Q: What does HSE06 give for tetragonal Ga3 Ir1 Rh2 (#123)?
A: The calculated bandgap energy is 0.00 eV.